First-principles data

We ran DFT (PBEsol) on AgCu₂Sn₄ intermetallic (C2/m) and found that its lowest zone-center optical phonon frequency (negative if imaginary) is 59.91 cm^-1.

We ran AM05 on ZrMnPt₂ intermetallic (I4̄m2) (spins up-up-down) and found that its electronic DOS in a window of about ±0.4 eV centered on the Fermi energy is 0.656 states/eV per atom, its spin polarisation of the electronic states near the Fermi level is -7.59 %, its largest local magnetic moment (spin contribution) is 3.315 μ_B and its energy relative to the ferromagnetically initialized state is 81.28 meV per Mn atom.

We ran DFT (PBEsol) on uranium palladium arsenide (UPdAs₂) (P4/nmm) and found that its formation energy per atom is -0.6 eV per atom.

When PtAlIn (P4/nmm) (+2.25% uniaxial strain along [100], other dimensions held) is calculated with rev-vdW-DF2, the calculated Eg is 0.0 eV.